DFT results

O-terminated diamond(001) covered by ErSi | DFT-r2SCAN | interfacial energy: -3.98 J m-2
Al0.6875Ga0.3125As/In0.5625Ga0.4375P on GaAs(001) | HSE06 + spin-orbit coupling | electron barrier from Al0.6875Ga0.3125As into In0.5625Ga0.4375P: -0.186 eV | hole barrier from Al0.6875Ga0.3125As into In0.5625Ga0.4375P: 0.067 eV | calculated band gap Eg of Al0.6875Ga0.3125As: 1.954 eV | calculated band gap Eg of In0.5625Ga0.4375P: 1.835 eV
Sb2Te3 monolayer/Mo(111) interface | r2SCAN+rVV10 with HSE06 band edges (remark: this method failed a lab check: a barrier's change between two contacts, against spectra) | barrier height ΦBn: -0.556 eV | barrier height ΦBp: 1.29 eV
Si(110) covered by ZrSi2, with segregated Y | r2SCAN with HSE06 band edges (remark: this method failed its lab check) | barrier height ΦBn: 0.50 eV | barrier height ΦBp: 0.61 eV
WTeSe/GeSe bilayer | HSE06 with r2SCAN's spin-orbit shift | calculated band gap Eg of GeSe: 1.819 eV | calculated band gap Eg of WTeSe: 1.493 eV
Pm-3m LaMg(110) on P63/mmc YCuO2(11-20) | r2SCAN+rVV10 with HSE06 band edges (remark: this method failed a lab check: a barrier's change between two metals on one substrate) | barrier height ΦBn: 1.38 eV | barrier height ΦBp: 2.55 eV
P6/mmm SrPd5(0001) on Fdd2 PdF4(100) | r2SCAN+rVV10 | shortest nearest-neighbour distance across the interface: 2.08 angstrom | interface dipole Δ: -5.40 eV
ZnO(0001) covered by RuZn3 | DFT-r2SCAN | interfacial energy: 1.19 J m-2
Au2Bi on 6H-SiC(000-1) | r2SCAN with HSE06 band edges (remark: this method failed its lab check) | barrier height ΦBn: 0.89 eV | barrier height ΦBp: 2.02 eV
In0.125Ga0.875As0.125Sb0.875/GaSb heterojunction grown on GaSb(001) | HSE06 + spin-orbit coupling | electron barrier from In0.125Ga0.875As0.125Sb0.875 into GaSb: 0.210 eV | hole barrier from In0.125Ga0.875As0.125Sb0.875 into GaSb: -0.025 eV | calculated band gap Eg of In0.125Ga0.875As0.125Sb0.875: 0.404 eV | calculated band gap Eg of GaSb: 0.589 eV
cubic Ir(110)/trigonal BaSb2O6(10-11) stack | r2SCAN+rVV10 (remark: this method failed a lab check: work of separation) | work of separation: 2.01 J m-2
amorphous ZrO2 covered by Zr3Ta | r2SCAN with HSE06 band edges (remark: a learned potential made the glass; doubtful) | barrier height ΦBp: 4.196 eV